{"compound": "AgMg8Cd7Te16", "space_group": "Pm", "system": "(210) surface", "method": "DFT (r2SCAN)", "surface energy γ [J m⁻²]": 0.29}
{"compound": "Ba8Hf3Ta4O24 (0001) surface", "space_group": "#164", "method": "DFT (r2SCAN)", "surface energy γ [J m⁻²]": 0.68}
{"compound": "Rb4Ta5W10N20 (100) surface", "space_group": "#38", "method": "r2SCAN+rVV10", "surface energy γ [J m⁻²]": 0.51}
{"compound": "SrCaLaTaO6 (001) surface", "space_group": "#4", "method": "DFT (r2SCAN)", "surface energy γ [J m⁻²]": 1.18}